Computed values

compound, symmetry, theory, result
InPS4, "I-4, #82", r²SCAN, ΔHf -0.52 eV atom⁻¹
ScGa2Al3N6, "Cm, #8", PBEsol, electron band mass 0.28 m0